Simulation summary

HSE06-D3(BJ)//r2SCAN+rVV10 predicts that the reaction O-[C3H9Si]* + Ru(EtCp)2 → O-Ru(EtCp)* + [C3H9Si]EtCp (Ru(EtCp)2 = bis(ethylcyclopentadienyl)ruthenium) at a full inhibitor layer of (dimethylamino)trimethylsilane (bound by SiMe3(NMe2) + H* → SiC3H9* + C2H7N; 2.5 per nm²), less one molecule per cell, on SiO2(101) (α-cristobalite, 4.9 single SiOH/nm²) (1.63 nm² periodic slab model) (remark: not checked against measurements; a higher saddle may lie on the way; from a constrained structure, not a true saddle) has an ETS relative to the separated reactants of 2.98 eV and an activation energy from the adsorbed state of 3.86 eV.